Simulation summary

[LAK on r2SCAN geometries] amorphous In-Ga oxide (In:Ga = 2:1), O atom (bonded to 3 In and 1 Ga at 2.00 to 2.18 Å), defect-free, quenched sample 7 (remark: such values missed their lab check; a learned potential made the glass): quadrupole coupling C_Q of ¹⁷O = -0.94 MHz